Simulation summary

At the HSE06 level, Sn incorporated on the P sublattice (Sn_{P}) in ZB indium monophosphide shows a zero phonon line (electron capture at charge 0) of 0.80 eV, a relaxation energy (electron capture at charge 0) of 0.23 eV, a mean phonon energy (electron capture at charge 0) of 25 meV, an emission peak if radiative (electron capture at charge 0) of 0.58 eV and an emission width at 300 K (electron capture at charge 0) of 0.27 eV. At the r2SCAN with HSE06 band edges level, Ho on Na's site in RbNa2TmF6 (space group R3) (site 3a at 0 0 0.22) shows a zero phonon line (hole capture at charge +1) of 6.94 eV, a relaxation energy (hole capture at charge +1) of 1.77 eV, a mean phonon energy (hole capture at charge +1) of 33 meV, a lower bound on the Huang Rhys factor (hole capture at charge +1) of 53.1, a classical barrier to nonradiative capture (hole capture at charge +1) of 3.79 eV and an emission peak if radiative (hole capture at charge +1) of 5.17 eV. At the DD-RSH-CAM level, an interstitial H atom (H_{i}) in wakefieldite (yttrium vanadate) shows a zero phonon line (hole capture at charge 0) of 3.57 eV, a lower bound on the Huang Rhys factor (hole capture at charge 0) of 16.2, a classical barrier to nonradiative capture (hole capture at charge 0) of 0.79 eV and an emission peak if radiative (hole capture at charge 0) of 2.13 eV. According to r2SCAN with HSE06 band edges, vanadium incorporated on the Al sublattice in monoclinic Rb2NaAl6F21 (space group C2) (site 4c at 0.19 0.22 0.31) (remark: By its imaginary polar vibration the perfect crystal would distort at 0 K, and these numbers are for the undistorted form) has a zero phonon line (electron capture at charge +1) of 5.72 eV, a relaxation energy (electron capture at charge +1) of 1.63 eV, a mean phonon energy (electron capture at charge +1) of 80 meV, a lower bound on the Huang Rhys factor (electron capture at charge +1) of 20.4, a classical barrier to nonradiative capture (electron capture at charge +1) of 2.56 eV and an emission peak if radiative (electron capture at charge +1) of 4.09 eV. At the r2SCAN with HSE06 band edges level, Bi on Al's site in Bi2Al4O9 (space group Pbam) (site 4e at 0 0 0.26) (remark: further charges may be stable) shows a zero phonon line (electron capture at charge +2) of 2.05 eV. At the r2SCAN with HSE06 band edges level, C vacancy in Mg2B24C (space group P-4n2) shows a zero phonon line (hole capture at charge -2) of 2.16 eV, a relaxation energy (hole capture at charge -2) of 0.34 eV, a mean phonon energy (hole capture at charge -2) of 65 meV, an emission peak if radiative (hole capture at charge -2) of 1.82 eV and an emission width at 300 K (hole capture at charge -2) of 0.38 eV. At the r2SCAN with HSE06 band edges level, a Rh self-interstitial (Rh_{i}) in 3R-CuRhO2 shows a zero phonon line (hole capture at charge 0) of 1.15 eV, a relaxation energy (hole capture at charge 0) of 0.03 eV, an emission peak if radiative (hole capture at charge 0) of 1.12 eV and an emission width at 300 K (hole capture at charge 0) of 0.10 eV. According to r2SCAN with HSE06 band edges, a B self-interstitial (B_{i}) in tetragonal B2CS (space group I-42d) (remark: further charges may be stable) has a zero phonon line (hole capture at charge 0) of 1.31 eV, a relaxation energy (hole capture at charge 0) of 0.18 eV, a mean phonon energy (hole capture at charge 0) of 121 meV, an emission peak if radiative (hole capture at charge 0) of 1.13 eV and an emission width at 300 K (hole capture at charge 0) of 0.35 eV. At the r2SCAN+rVV10 with HSE06 band edges level, P incorporated on the W sublattice (P_{W}) in 2H-tungsten(IV) sulfide (remark: further charges may be stable) shows a zero phonon line (electron capture at charge 0) of 1.22 eV, a relaxation energy (electron capture at charge 0) of 0.02 eV, an emission peak if radiative (electron capture at charge 0) of 1.20 eV and an emission width at 300 K (electron capture at charge 0) of 0.08 eV. At the DD-RSH-CAM level, Cu vacancy in stannite Cu2CdSnS4 (space group I-42m) shows a zero phonon line (electron capture at charge 0) of 0.86 eV, a relaxation energy (electron capture at charge 0) of 0.16 eV, a mean phonon energy (electron capture at charge 0) of 32 meV, an emission peak if radiative (electron capture at charge 0) of 0.70 eV and an emission width at 300 K (electron capture at charge 0) of 0.23 eV. According to r2SCAN with HSE06 band edges, a W-on-Lu antisite (W_{Lu}) in orthorhombic Lu2WO6 (space group P212121) (site 4a at 0.01 0.1 0.47) (remark: further charges may be stable) has a zero phonon line (hole capture at charge +2) of 3.36 eV, a relaxation energy (hole capture at charge +2) of 0.85 eV, a mean phonon energy (hole capture at charge +2) of 76 meV, a lower bound on the Huang Rhys factor (hole capture at charge +2) of 11.2, a classical barrier to nonradiative capture (hole capture at charge +2) of 1.85 eV and an emission peak if radiative (hole capture at charge +2) of 2.51 eV. At the DD-RSH-CAM level, Ti incorporated on the Zn sublattice (Ti_{Zn}) in zinc blende ZnSe shows a zero phonon line (hole capture at charge 0) of 1.61 eV and an emission peak if radiative (hole capture at charge 0) of 1.27 eV. According to r2SCAN with HSE06 band edges, interstitial Ba in Ba3SiO5 (space group I4/mcm) (remark: further charges may be stable) has a zero phonon line (hole capture at charge 0) of 4.02 eV, a relaxation energy (hole capture at charge 0) of 0.81 eV, a mean phonon energy (hole capture at charge 0) of 35 meV, a classical barrier to nonradiative capture (hole capture at charge 0) of 3.18 eV, an emission peak if radiative (hole capture at charge 0) of 3.21 eV and an emission width at 300 K (hole capture at charge 0) of 0.52 eV. According to r2SCAN with HSE06 band edges, W on Ta's site in KNaSmTaO5 (space group P4/nmm) has a zero phonon line (hole capture at charge 0) of 3.95 eV, a relaxation energy (hole capture at charge 0) of 1.27 eV, a mean phonon energy (hole capture at charge 0) of 73 meV, an emission peak if radiative (hole capture at charge 0) of 2.68 eV and an emission width at 300 K (hole capture at charge 0) of 0.76 eV. According to r2SCAN with HSE06 band edges, V on Mg's site in BaMg(CO3)2 (space group R-3c) has a zero phonon line (hole capture at charge 0) of 3.33 eV. At the HSE06 level, Ru incorporated on the Zr sublattice (Ru_{Zr}) in orthorhombic ZrO2 (zirconium(IV) oxide) (space group Pca21) (remark: further charges may be stable) shows a zero phonon line (electron capture at charge 0) of 2.87 eV, a relaxation energy (electron capture at charge 0) of 1.01 eV, a mean phonon energy (electron capture at charge 0) of 71 meV, an emission peak if radiative (electron capture at charge 0) of 1.86 eV and an emission width at 300 K (electron capture at charge 0) of 0.67 eV. According to HSE06, a Ge-on-Zn antisite (Ge_{Zn}) in stannite CZGeSe (remark: further charges may be stable) has a zero phonon line (electron capture at charge +1) of 0.62 eV, a relaxation energy (electron capture at charge +1) of 0.30 eV, a mean phonon energy (electron capture at charge +1) of 22 meV, a lower bound on the Huang Rhys factor (electron capture at charge +1) of 13.6, a classical barrier to nonradiative capture (electron capture at charge +1) of 0.09 eV and an emission peak if radiative (electron capture at charge +1) of 0.32 eV. At the r2SCAN with HSE06 band edges level, F incorporated on the O sublattice (F_{O}) in orthorhombic CaNb2O4 (space group Pbcm) (site 4d at 0.49 0.64 0.25) (remark: further charges may be stable) shows a zero phonon line (hole capture at charge 0) of 1.13 eV, a relaxation energy (hole capture at charge 0) of 0.84 eV, a mean phonon energy (hole capture at charge 0) of 30 meV, a lower bound on the Huang Rhys factor (hole capture at charge 0) of 28.1 and a classical barrier to nonradiative capture (hole capture at charge 0) of 0.03 eV. According to r2SCAN with HSE06 band edges, N incorporated on the O sublattice (N_{O}) in cubic Mg2SiO4 (dimagnesium silicate) (space group Fd-3m) has a zero phonon line (electron capture at charge 0) of 3.51 eV. According to r2SCAN with HSE06 band edges, a Sn self-interstitial (Sn_{i}) in rhombohedral RbSn2(PO4)3 (space group R-3) (remark: further charges may be stable) has a zero phonon line (hole capture at charge 0) of 3.15 eV, a relaxation energy (hole capture at charge 0) of 1.11 eV, a mean phonon energy (hole capture at charge 0) of 68 meV, a classical barrier to nonradiative capture (hole capture at charge 0) of 0.93 eV, an emission peak if radiative (hole capture at charge 0) of 2.04 eV and an emission width at 300 K (hole capture at charge 0) of 0.70 eV. At the r2SCAN with HSE06 band edges level, Nb incorporated on the Hf sublattice (Nb_{Hf}) in orthorhombic Hf2N2S (space group Immm) (remark: further charges may be stable) shows a zero phonon line (hole capture at charge 0) of 2.21 eV, a relaxation energy (hole capture at charge 0) of 0.58 eV, a mean phonon energy (hole capture at charge 0) of 64 meV, an emission peak if radiative (hole capture at charge 0) of 1.63 eV and an emission width at 300 K (hole capture at charge 0) of 0.49 eV. According to r2SCAN with HSE06 band edges, Nb incorporated on the Hf sublattice (Nb_{Hf}) in monoclinic Sr2Hf3O8 (space group C2/m) (site 4h at 0 0.26 0.5) has a zero phonon line (hole capture at charge 0) of 4.22 eV, a relaxation energy (hole capture at charge 0) of 1.24 eV, a mean phonon energy (hole capture at charge 0) of 67 meV, a lower bound on the Huang Rhys factor (hole capture at charge 0) of 18.4, a classical barrier to nonradiative capture (hole capture at charge 0) of 1.79 eV and an emission peak if radiative (hole capture at charge 0) of 2.98 eV. According to r2SCAN with HSE06 band edges, vanadium incorporated on the Mg sublattice in β-anhydrous magnesium sulfate has a zero phonon line (electron capture at charge +1) of 4.38 eV, a relaxation energy (electron capture at charge +1) of 1.22 eV, a mean phonon energy (electron capture at charge +1) of 100 meV, a lower bound on the Huang Rhys factor (electron capture at charge +1) of 12.2, a classical barrier to nonradiative capture (electron capture at charge +1) of 2.04 eV and an emission peak if radiative (electron capture at charge +1) of 3.16 eV. According to r2SCAN with HSE06 band edges, a B self-interstitial (B_{i}) in monoclinic Tl3BS3 (space group P21/m) (remark: further charges may be stable) has a zero phonon line (hole capture at charge +2) of 0.88 eV, a relaxation energy (hole capture at charge +2) of 0.63 eV, a mean phonon energy (hole capture at charge +2) of 39 meV and a classical barrier to nonradiative capture (hole capture at charge +2) of 0.03 eV. According to r2SCAN with HSE06 band edges, a N vacancy (V_{N}) in monoclinic Ca2NbN3 (space group C2/c) (site 8f at 0.14 0.44 0.06) (remark: further charges may be stable) has a zero phonon line (hole capture at charge +1) of 1.27 eV, a classical barrier to nonradiative capture (hole capture at charge +1) of 0.23 eV and an emission peak if radiative (hole capture at charge +1) of 0.71 eV. According to r2SCAN with HSE06 band edges, Nb on Al's site in monoclinic AlNbO4 (space group C2/m) (remark: further charges may be stable) has a zero phonon line (hole capture at charge +1) of 3.80 eV, a relaxation energy (hole capture at charge +1) of 0.60 eV, a mean phonon energy (hole capture at charge +1) of 94 meV, a lower bound on the Huang Rhys factor (hole capture at charge +1) of 6.4, a classical barrier to nonradiative capture (hole capture at charge +1) of 4.25 eV and an emission peak if radiative (hole capture at charge +1) of 3.20 eV. According to r2SCAN with HSE06 band edges, a Mo-on-Nd antisite (Mo_{Nd}) in beta-RbNdMo2O8 has a zero phonon line (electron capture at charge +2) of 3.02 eV, a relaxation energy (electron capture at charge +2) of 1.00 eV, a mean phonon energy (electron capture at charge +2) of 69 meV, a classical barrier to nonradiative capture (electron capture at charge +2) of 1.02 eV, an emission peak if radiative (electron capture at charge +2) of 2.02 eV and an emission width at 300 K (electron capture at charge +2) of 0.66 eV. At the r2SCAN with HSE06 band edges level, a Cd self-interstitial (Cd_{i}) in monoclinic HgCdO2 (space group C2/m) (remark: further charges may be stable; The perfect crystal gains by a distortion that a defect or a carrier set off in the larger supercell, so it is probably unstable at 0 K, and these numbers are for the undistorted form) shows a zero phonon line (hole capture at charge +1) of 1.24 eV and an emission peak if radiative (hole capture at charge +1) of 0.95 eV. At the r2SCAN with HSE06 band edges level, W on Ta's site in MgTa2O6 (space group P42/mnm) shows a zero phonon line (hole capture at charge 0) of 3.41 eV, a relaxation energy (hole capture at charge 0) of 1.12 eV, a mean phonon energy (hole capture at charge 0) of 80 meV, a lower bound on the Huang Rhys factor (hole capture at charge 0) of 14.0, a classical barrier to nonradiative capture (hole capture at charge 0) of 1.18 eV and an emission peak if radiative (hole capture at charge 0) of 2.29 eV. At the r2SCAN with HSE06 band edges level, an O self-interstitial (O_{i}) in monoclinic LuBiO3 (space group C2/c) shows a zero phonon line (hole capture at charge -1) of 2.10 eV, a relaxation energy (hole capture at charge -1) of 1.63 eV, a mean phonon energy (hole capture at charge -1) of 16 meV, a lower bound on the Huang Rhys factor (hole capture at charge -1) of 99.9 and a classical barrier to nonradiative capture (hole capture at charge -1) of 0.04 eV. According to r2SCAN with HSE06 band edges, Fe incorporated on the Sr sublattice (Fe_{Sr}) in β-distrontium silicate (space group P21/c) (site 4e at 0.31 0.16 0.08) has a zero phonon line (electron capture at charge +1) of 4.13 eV, a relaxation energy (electron capture at charge +1) of 1.37 eV, a mean phonon energy (electron capture at charge +1) of 63 meV, a classical barrier to nonradiative capture (electron capture at charge +1) of 1.39 eV, an emission peak if radiative (electron capture at charge +1) of 2.76 eV and an emission width at 300 K (electron capture at charge +1) of 0.76 eV. At the DD-RSH-CAM level, vanadium incorporated on the Si sublattice in 3C-carborundum (space group F-43m) (remark: further charges may be stable) shows a zero phonon line (hole capture at charge 0) of 1.12 eV, a relaxation energy (hole capture at charge 0) of 0.37 eV, a mean phonon energy (hole capture at charge 0) of 92 meV, a lower bound on the Huang Rhys factor (hole capture at charge 0) of 4.0, a classical barrier to nonradiative capture (hole capture at charge 0) of 0.38 eV and an emission peak if radiative (hole capture at charge 0) of 0.75 eV.